Calculations on Bi2SeO6 [Ccce] with GGA-PBEsol yield a me* of 0.47 m_0. With r²SCAN+rVV10, we obtain for CdSnGe2O6 [R3] a me* of 0.87 m_0. With optB86b-vdW, we obtain for the lithium lutetium niobium oxide LiLu2NbO6 [R3] (remark: doubtful) a me* of 2.79 m_0. Calculations on the yttrium indium oxide Y4In2O9 [Cm] with r²SCAN+D3(BJ)-ATM yield a me* of 0.39 m_0.